Calculated properties

| Crystal | Symmetry | Case | Method | Remark | Result | observed |
|---|---|---|---|---|---|---|
| ordered Mo0.25W0.75S2 | R3m | -0.75% biaxial strain parallel to (0001) | PBE+D3(BJ) | without LO-TO splitting | highest Γ-point phonon frequency 447 cm-1 | - |
| ordered GaTe0.5Se0.25S0.25 | Pm | - | MACE-MPA-0+D3(BJ) (machine-learned potential) | - | volume 26.1 A^3/atom | - |
| titanium(IV) oxide | P42/nmc | - | PBE0 | - | calculated minimum direct energy gap 4.785 eV | TiO2 (anatase, I41/amd): smallest direct gap 3.5 eV |
| Mo4SSe7 | Pm | +2% uniaxial strain along [100] | r2SCAN+D3(BJ) | - | volume 20.4 A^3/atom | - |
| palladium | Fm-3m | 5 GPa | WC | - | N(E) within ~0.2 eV of EF 2.072 states/eV per atom; Fermi velocity averaged over the Fermi surface 3.059 10⁵ m/s | - |
| Lu2InGaO6 | P-6m2 | - | MACE-MPA-0 (machine-learned potential) | - | wavenumber of the lowest-lying optical phonon at the Brillouin zone centre (negative if imaginary) -45.68 cm-1 | - |
| Cs4TiGeCl12 | R-3m | - | GGA-PBEsol | - | static εr 6.4 | - |
| Y2GeSiO7 | Cm | - | r2SCAN+rVV10 | doubtful | mh* (harmonic average over directions) 2.669 m₀ | - |